compound	space group	case	functional	result
TiGeO4	C2/m	(100) surface, 9.3 Å film	r²SCAN+D3(BJ)	IP 6.43 eV
Ni1 Pt2 Ru3	P3m1	(11-20) face, 5.4 Å film	DFT (PBEsol)	E_vac − E_F 4.88 eV
Al3 As2 P1	I-4m2	-	r²SCAN+D3(BJ)	median energy of optical transitions 5.039 eV
Hf1 S4 V1	P-3m1	Sb substitutional on Hf, 1 in 6	PBEsol+DMFT	largest long-lived d-shell local moment in the paramagnetic state 1.068 μ_B; maximum instantaneous local moment of a d shell 1.982 μ_B